According to DFT (PBE), NaFeMnO4 [Imma] (uniaxial strain ε = +1.5% along [001]) has a density of states N(E) averaged over approximately EF ± 0.4 eV of 0.359 states/eV per atom, a spin polarization near the Fermi level of -10.26 %, a maximum site-projected spin moment of 3.814 μB, an elastic strain energy of 0.601 meV per atom and a σ_uniaxial (tensile > 0) of 0.964 GPa.
At the r2SCAN meta-GGA level, HfV3O8 [Pmmm] shows a density of states N(E) averaged over approximately EF ± 0.4 eV of 0.442 states/eV per atom, a spin polarization near the Fermi level of 99.92 % and a maximum site-projected spin moment of 1.150 μB.